Zr at the coincidence interface of Ru(0001) with β-Si3N4(0001), most stable site, one solute atom per 1.58 nm², matched at 25:3 surface cells, rotated by 30°, Si3N4 strained by 2.6% and 2.6% by r²SCAN (remark: an idealized interface, with no sites tried inside the Si3N4) → shortest Zr-N distance from the solute 2.24 Å, shortest Zr-Ru distance from the solute 2.62 Å, shortest Zr-Si distance from the solute 2.76 Å, Bader charge of the Zr solute 1.95 e, Voronoi volume of the Zr solute 14.3 Å³